## LiUN<sub>2</sub>(001) slab (space group I4<sub>1</sub>/amd), 13.8 Å thick film
PBEsol results
magnetization M: 0.2 Bohr magnetons per atom

## Fe<sub>5</sub>Rh(100) slab (space group C2/m), 17.2 Å thick film
r2SCAN+rVV10 results
magnetization M: 2.5 Bohr magnetons per atom

## LaPuBr6 (space group P-3)
r2SCAN results
magnetization M: 0.6 Bohr magnetons per atom

## Ti2Co (space group I4/mmm), (001) surface, 9.5 Å film
r2SCAN results
magnetization M: 0.5 Bohr magnetons per atom

## IrCoPtAl (space group P4mm), (110) surface, 5.9 Å film
HSE06 results
magnetization M: 0.7 Bohr magnetons per atom

## hcp cobalt metal(0001) slab, 6.0 Å thick film
PBEsol results
magnetization M: 1.6 Bohr magnetons per atom

## Mg3Sc4Rh (space group P4/mmm), (110) surface, 6.9 Å film
PBEsol results
remark: doubtful
magnetization M: 0.0 Bohr magnetons per atom

## VSnO<sub>4</sub>(110) slab (space group I4<sub>1</sub>md), 13.9 Å thick film
PBEsol results
magnetization M: 0.1 Bohr magnetons per atom

## MnFeAs(110) slab (space group F-43m), 9.6 Å thick film
PBEsol results
remark: doubtful
magnetization M: 0.6 Bohr magnetons per atom

## TaFe<sub>4</sub>Cd (space group F-43m)
AM05 results
magnetization M: 1.0 Bohr magnetons per atom

## Ni5Si, (010) film, about 11 Å thick, with Pt for the outermost Ni
MS1 results
magnetization M: 0.3 Bohr magnetons per atom

## Mg4VO5 (space group I4/m)
rMS-RPBEl results
remark: not the ground state
magnetization M: 0.3 Bohr magnetons per atom

## Co<sub>3</sub>Pt<sub>3</sub>Ni<sub>2</sub>(100) slab (space group Immm), 3.6 Å thick film
r2SCAN results
magnetization M: 1.2 Bohr magnetons per atom

## FePt<sub>2</sub> (space group I4/mmm)
r2SCAN results
magnetization M: 1.3 Bohr magnetons per atom

## RhNiCu<sub>4</sub>(110) slab (space group P4/mmm), 5.4 Å thick film
PBEsol results
magnetization M: 0.1 Bohr magnetons per atom

## CrCu<sub>8</sub>(001) slab (space group I4/mmm), 3.6 Å thick film
HSEsol results
magnetization M: 0.5 Bohr magnetons per atom